DFT results

I41/amd TiO2(112) on Fd-3m Si(100) | r2SCAN+rVV10 with HSE06 band edges | band offset VBM(TiO2) − VBM(Si): -3.38 eV | band offset CBM(TiO2) − CBM(Si): -0.90 eV; vs lab value: the interface of Si with TiO2 (amorphous): conduction band offset 0.1 eV (TiO2's edge is the higher, film); the interface of Si with TiO2 (anatase): valence band offset 1 eV (Si's edge is the higher, film, amorphous interfacial layer present, temperature-dependent leakage current)
tellurium(10-10) [P3121] with a palladium(II) selenide (100) [P42/mbc] overlayer | r2SCAN+rVV10 with HSE06 band edges | band offset VBM(PdSe) − VBM(Te): -0.68 eV | band offset CBM(PdSe) − CBM(Te): -0.19 eV